crystal  symmetry  system  method  Debye temperature ΘD from the average sound velocity [K]
CaSrRb2AsP  Pmm2, no. 25  1 + 1 superlattice  PET-OMat-S (machine-learned potential)  172.8
Al2Tl2P2SbAs  Pmm2, no. 25  1 + 1 superlattice  PET-OMat-S+D3(BJ) (machine-learned potential)  243.9
HfTiCo2Pd2In2  P4mm  1 + 1 superlattice  PET-OMat-S (machine-learned potential)  273.5
RuOsN4  P2/m, no. 10  1 + 1 superlattice  r2SCAN  706.4